Computed values

amorphous SiO2 with 4.1×10¹⁴ OH/cm², bis(ethylcyclopentadienyl)ruthenium adsorbed on a full inhibitor layer of hexamethyldisilazane (bound by SiMe3(NHSiMe3) + H* → SiC3H9* + SiC3H11N; 2.8 per nm²), 1.45 nm² surface unit cell by transition-state theory on ωB97M-V//r²SCAN+rVV10 (remark: not checked against measurements; one patch of a glass that a learned potential made; the slab has a lower form; with estimated vibrations) -> log10 of the rate constant for non-dissociative desorption in s⁻¹ at 150 °C 10.7, log10 of the rate constant for non-dissociative desorption in s⁻¹ at 250 °C 12.1, log10 of the rate constant for non-dissociative desorption in s⁻¹ at 350 °C 13.1